SevenNet-l3i5+D3(BJ) (machine-learned potential) gives the (001) surface of CsTlF2 in C2/m (10.8 Å film) a surface energy σ of 0.43 J/m².

PBEsol gives the Mg_Zr× defect in MgZr₃N in Pm3̄m (35-atom cell, chemical potentials of the pure elements) an E_f of 1.09 eV.

PET-OMat-S (machine-learned potential) gives a Ni₃Cu(112̄0) slab in R3̄m (film 7.4 angstroms in thickness) a surface energy σ of 2.28 J/m².

optB88-vdW predicts that a HfZr₂Cu(110) slab in P4/mmm (film 6.7 angstroms in thickness) has a DOS within ~0.2 eV of E_F of 1.524 states/eV per atom.

r2SCAN+SOC gives the Zn_Pt defect in PtSi₂ in Fm3̄m (on 1 of 16 sublattice sites) a substitution energy of 3.78 eV.

r2SCAN+rVV10 predicts that ZnMoN₂ in P6₃/mmc has an electron effective mass m* of 0.53 m_e.

MS-B86bl predicts that a Mg₂Cd₃S₂Se₃(010) slab in Cm (film 8.4 angstroms in thickness) has an E_vac − E_VBM of 6.02 eV.

PBEsol gives a RbK₂SnSb₃(010) slab in Cm (film 8.6 angstroms in thickness) a mean distance to the closest neighbouring atom of 3.103 angstrom, a slab thickness d between the centres of the outermost atoms of 8.007 angstrom and a minimum nearest-neighbour distance of 2.704 angstrom.

TASK gives the Mo_W defect (4-fold site) in ErAgW₂O₈ in C2/m (on 1 of 4 sublattice sites) a total magnetization of the cell of 6 μ_B and a largest local magnetic moment (spin contribution) of 2.896 μ_B.

r2SCAN+D3(BJ)-ATM gives a WIr₅Al₄(110) slab in P4/mmm (film 6.2 angstroms in thickness) a surface energy σ of 2.77 J/m².

optB88-vdW predicts that a neutral Sn-on-Ge antisite (site 5 of 6) in Sn5Ge6C in Cm (36-atom cell, from the pure elements) (remark: doubtful: it includes the strain energy of another functional's geometry) has an E_f of 0.38 eV.

LDA predicts that a ZrIrPdAl(110) slab in F4̄3m (film 4.5 angstroms in thickness) (remark: doubtful) has an E_vac − E_F of 4.16 eV.

HSE06 gives a SrReO₃(110) slab in C2/m (film 15.6 angstroms in thickness) a calculated E_gap of 1.72 eV.

WC predicts that SrInAlTe₄ in P4/nbm (remark: doubtful: it includes the strain energy of another functional's geometry) has a formation enthalpy of -0.76 eV atom⁻¹.

PBEsol gives a vanadium atom occupying a manganese lattice site in Sc₂MnRh₅B₂ in P4/mbm (on 1 of 4 sublattice sites) (remark: not the ground state) a DOS within ~0.4 eV of E_F of 0.416 states/eV per atom, a near-E_F spin polarization of 25.04 %, a total magnetization of the cell of 12.43 μ_B and a largest local magnetic moment (spin contribution) of 3.672 μ_B.

HSE06 predicts that C11b Cr₂Al in I4/mmm has a DOS within ~0.4 eV of E_F of 0.487 states/eV per atom.